Formula & Symmetry & System & Method & Average DOS within approximately ±0.2 eV of the Fermi level [states/eV per atom] & Near-E_F spin polarization [%] & Highest spin magnetic moment among all atomic sites [μ_B] \\
\hline
TaNb2VN4 & P-6m2 & (11-20) surface, t_film = 7.2 Å & EV93 & 0.333 & 28.13 & 1.206 \\